First-principles data

We ran DFT (r2SCAN) on the (F_i–Mg_Ga) defect complex in wurtzite GaN (charge 0, Cs symmetry, local vibrational mode: the 4th highest of 6, shared by the defect's F and Mg, in a phonon gap) (remark: its lab check passed, but had no case like this) and found that its harmonic wavenumber shift Δν̃ of the ²⁶Mg-labelled defect relative to the ²⁴Mg defect is -7.7 cm-1 and its harmonic wavenumber shift Δν for ¹⁵N-for-¹⁴N substitution at one nitrogen atom 1.50 Å from the defect's fluorine is -5.2 cm-1. When the (Zn_Ga–Si_Ga) defect complex in CuAu-type InGaAs2 (In and Ga in alternate (001) planes (the real alloy is mostly random), charge 0, Cs symmetry, local vibrational mode: the 3rd highest of 3) is calculated with DFT (r2SCAN), the change in harmonic wavenumber when the defect's silicon-28 atom is replaced by silicon-30 is -9.5 cm-1. We ran DFT (r2SCAN) on the (Mg_Hf–C_O) defect complex in orthorhombic HfO2 [Pca21, no. 29] (charge +4, at a 4-fold site of O, C1 symmetry, local vibrational mode: the 4th highest of 4) (remark: its lab check passed, but had no case like this) and found that its change in harmonic wavenumber when the defect's carbon-12 atom is replaced by carbon-13 is -25.9 cm-1. When Si on Ga's site next to Zn on Ga's site in zinc-blende GaAs [F-43m] (charge 0, Cs symmetry, local vibrational mode: the 3rd highest of 3) is calculated with DFT (r2SCAN), the change in harmonic wavenumber when the defect's silicon-28 atom is replaced by silicon-30 is -10.1 cm-1. When the (v_C–B_Si) defect complex in 4H-SiC [P63mc, no. 186] (4H polytype, charge 0, Cs symmetry, local vibrational mode: the 2nd highest of 2, mostly of atoms other than the defect's B, in a phonon gap) is calculated with DFT (r2SCAN) (remark: its lab check passed, but had no case like this), the isotopic shift Δν in the harmonic approximation (¹⁰B relative to ¹¹B at the B atom of the defect) is 1.2 cm-1 and the change in harmonic vibrational frequency when carbon-13 replaces one carbon-12 atom 1.65 Å from the defect's boron is -6.8 cm-1. We ran DFT (r2SCAN) on the (Zr_Y–Si_Y) defect complex in cubic Y2O3 [Ia-3, no. 206] (charge -1, C1 symmetry, local vibrational mode: the 2nd highest of 2 found about its light atoms, mainly a stretch of O-Si) (remark: its lab check passed, but had no case like this) and found that its change in harmonic wavenumber when the defect's silicon-28 atom is replaced by silicon-30 is -5.3 cm-1 and its change in harmonic vibrational frequency on ¹⁸O labelling of one ¹⁶O lying 1.72 Å from the Si of the defect is -22.8 cm-1. We ran DFT (r2SCAN) on the (Cl_O–C_Al) defect complex in alpha-Al2O3 [R-3c, no. 167] (charge 0, C1 symmetry, local vibrational mode: the highest of 2) (remark: its lab check passed, but had no case like this) and found that its change in harmonic wavenumber when the defect's carbon-12 atom is replaced by carbon-13 is -26.7 cm-1 and its change in harmonic vibrational frequency on ¹⁸O labelling of one ¹⁶O lying 1.38 Å from the C of the defect is -14.2 cm-1. When the (Mg_Hf–C_O) defect complex in HfZrO4 [Pc, no. 7] (polar orthorhombic phase, Hf and Zr in alternate (001) planes, charge -1, at a 3-fold site of O, C1 symmetry, local vibrational mode: the only one, mainly a stretch of O-C) is calculated with DFT (r2SCAN) (remark: its lab check passed, but had no case like this), the change in harmonic wavenumber when the defect's carbon-12 atom is replaced by carbon-13 is -24.4 cm-1 and the change in harmonic vibrational frequency on ¹⁸O labelling of one ¹⁶O lying 1.41 Å from the C of the defect is -19.4 cm-1. We ran DFT (r2SCAN) on the (N_Te–Al_Zn) defect complex in zinc-blende ZnTe (charge 0, C3v symmetry, local vibrational mode: the highest of 4 found about its light atoms, shared by the defect's Al and N) (remark: further local modes may be missing) and found that its ν_harm(¹⁵N) − ν_harm(¹⁴N) for isotopic substitution of the defect N is -16.3 cm-1. When C on S's site next to C on S's site in 2H-WS2 [P63/mmc] (2H polytype, at the measured lattice, charge -2, D3h symmetry, local vibrational mode: the highest of 5, shared by the defect's C and C, 2-fold degenerate) is calculated with DFT (r2SCAN), the ¹²C→¹³C isotope shift of the harmonic frequency with both defect C atoms substituted is -27.0 cm-1. We ran DFT (r2SCAN) on the (Si_In–Cd_In) defect complex in zinc-blende InP [F-43m, no. 216] (charge 0, Cs symmetry, local vibrational mode: the 8th highest of 8 found about its light atoms, in a phonon gap) (remark: its lab check passed, but had no case like this; further local modes may be missing) and found that its change in harmonic wavenumber when the defect's silicon-28 atom is replaced by silicon-30 is -1.7 cm-1. We ran DFT (r2SCAN) on the (v_O–Si_Ge) defect complex in argutite (GeO2) (charge 0, C2v symmetry, local vibrational mode: the highest of 2, mainly a stretch of O-Si) (remark: its lab check passed, but had no case like this) and found that its change in harmonic wavenumber when the defect's silicon-28 atom is replaced by silicon-30 is -3.2 cm-1 and its change in harmonic vibrational frequency on ¹⁸O labelling of one ¹⁶O lying 1.67 Å from the Si of the defect is -33.0 cm-1.